DFT results

1. rutile (TiO2), W_Ti center, charge +1, spin 1/2, about D2h symmetry, nucleus: Ti with 6 O at 1.94 to 2.00 Å, 3.6 Å from the atom with the most spin, mean of 4 alike: HSE06 hybrid DFT (remark: hardly checked against measurements for such a metal) ⁴⁷Ti isotropic hyperfine coupling constant -4.06 MHz, dipolar hyperfine constant T for ⁴⁷Ti (A∥ = a_iso + 2T) -0.57 MHz